Simulation summary

## BaCa4Ge3 (No. 123)
r2SCAN results
interband ε2 (0.5 eV): 7.8
interband ε2 (0.75 eV): 7.0
interband ε2 (1 eV): 7.0
interband ε2 (1.25 eV): 5.7
interband ε2 (1.5 eV): 6.3
interband ε2 (2 eV): 8.6

## La8Te4SeS3 (No. 166)
r2SCAN+rVV10 results
interband ε2 (3 eV): 4.1
interband ε2 (5 eV): 7.5

## ScAg6Si2 (P4/mmm)
r2SCAN results
field gradient Vzz (Sc): 0.79 ×10²¹ V/m²
field gradient's asymmetry (Sc): 0.00
quadrupole coupling size (Sc): 4.21 MHz
highest NQR line (Sc): 0.902 MHz
field gradient Vzz (Si): -0.20 ×10²¹ V/m²
field gradient's asymmetry (Si): 0.00

## MgAu6Zn5 (Cmmm)
r2SCAN results
absorption of a small sphere in water (400 to 700 nm): 12 μm²/μm³
absorption of a small sphere in water (700 to 1350 nm): 1.9 μm²/μm³

## NaSrCrH6 (No. 216)
r2SCAN results
volume: 11.7 Å³/atom

## ZrV4Mo (No. 216)
r2SCAN results
remark: metallic, and in good metals electrons carry most of the heat
electronic thermal conductivity by Wiedemann Franz at 300 K (PBEsol): 6.7 W/(m K)
bulk over shear modulus: 7.70
longitudinal sound speed: 5.49 km/s
transverse sound speed: 1.83 km/s
mean sound speed: 2.08 km/s
Debye temperature: 250 K
minimum lattice thermal conductivity: 0.83 W/(m K)

## Eu5Ta4O15 (No. 164)
r2SCAN results
plasma frequency: 0.46 eV
rms Fermi velocity: 0.88 ×10⁵ m/s
resistivity times mean free path: 338 ×10⁻¹⁶ Ω m²
lowest plasma frequency: 0.24 eV
highest plasma frequency: 0.53 eV
resistivity times mean free path along best axis: 254 ×10⁻¹⁶ Ω m²

## Y2Rh4Cu2B (No. 139)
r2SCAN results
interband ε2 (3 eV): 19
interband ε2 (5 eV): 9.9

## Sc2AsSe (No. 59)
r2SCAN results
reflectance (450 nm): 32 %
reflectance (550 nm): 28 %
reflectance (633 nm): 25 %
reflectance (650 nm): 24 %

## TlRu(HF2)F4 (No. 1)
r2SCAN results
energy above hull: 22 meV/atom
cohesive energy: 3.70 eV/atom
density: 5.09 g/cm³
formation energy with spin-orbit coupling: -1.904 eV/atom

## Ba4AlAs4 (No. 137)
r2SCAN+rVV10 results
band centre from the Fermi level (filled shells, As 4p): -1.10 eV

## C3H4BN2Cl3 (P-1)
r2SCAN+rVV10 results
electron mass (at 6° from a): 1.9 m_e
electron mass (at 12° from the normal to the ac plane): 3.9 m_e
electron mass (at 16° from the normal to the ab plane): 8.1 m_e

## BaAg6F12 (R-3m)
r2SCAN results
mean Bader basin volume (Ag): 16.3 Å³
mean Bader basin volume (Ba): 22.1 Å³
mean Bader basin volume (F): 13.1 Å³

## Tl3La2TbS6 (C2/m)
HSE06 results
remark: 4f levels left out
calculated band gap: 2.37 eV

## Sc3RhZn3Ge2 (No. 189)
r2SCAN results
nearest neighbours (Rh–Zn): 2.57 Å
nearest neighbours (Zn–Ge): 2.57 Å
nearest neighbours (Sc–Rh): 2.72 Å

## EuGdH4 (P4/mmm)
r2SCAN results
magnetic moment: 2.44 μB/atom